Simulation summary

amorphous SiOCN containing 11 atomic percent hydrogen (modeled as Si40O40N18C10H14), one Kr atom, bottleneck in one cell, ring of 8 Si + 1 C + 2 N + 5 O, center 2.12 Å from the closest atom of the pristine glass, closest contact d(Kr–H) = 2.40 Å by rev-vdW-DF2 on r2SCAN+rVV10 geometries (remark: not checked against measurements; the glass is a bond-switching model) → activation energy for permeation, from the gas phase to the top of the easiest path through the glass 0.91 eV, ETS − E_min for diffusion (TS: highest point of the easiest path through the glass, min: lowest-energy site) 1.14 eV
dissociation of adsorbed Rh(CH2CHCH2)3 into adsorbed Rh(CH2CHCH2)2(CH2CHCH) and H on Rh(211) by RPBE//rev-vdW-DF2 (remark: it probably has a faster way to split) → barrier height from the adsorbed reactant to the transition state 0.63 eV, Ea,app (from the gas-phase reactant) -1.06 eV